Simulation summary

HSE run on PrSiP₃(110) surface (Pna2₁, no. 33), top layer Pr, then P, Pr, SiP, SiP₂, P, Si, 4 P, P and PrP₂, from the bulk band edges (remark: 4f levels left out) finished: ionization potential = 4.58 eV